{"formula": "gas-phase formation of Al(SiCl3)(CH3)2 and SiCl3CH3 from Al(CH3)3 and Si2Cl6 by silylation", "xc": "ωB97X-D3(BJ)", "interatomic distance R(Al-Si) of the newly created bond in the first product [Å]": 2.44, "Mayer bond order between the newly bonded Al and Si atoms in the first product": 0.79, "Hirshfeld charge of Al in the first product [e]": 0.52, "interatomic distance R(Si-C) of the newly created bond in the second product [Å]": 1.84, "MBO of the newly formed Si–C bond in product 2": 1.18, "Hirshfeld charge on Si in the second product [e]": 0.36}